Simulation summary

DFT-LDA predicts that MgZn₃In₄As₄Se₄ in #160 (remark: doubtful: it includes the strain energy of another functional's geometry) has a ΔH_mix relative to ZnInAsSe (R3m) and MgInAsSe (R3m) of 0.552 meV per atom.